Calculated properties

diamond cubic Si in Fd-3m, Ga on Si's site next to Zn on Si's site, charge 0, spin 1/2, about Cs symmetry, nucleus: Si with 4 Si at 2.35 to 2.36 Å, 2.35 Å from the atom with the most spin, mean of 2 alike / r2SCAN on HSE06 geometries (remark: probably depends on the cell's size) / Voronoi spin population of the atom: 0.024 electrons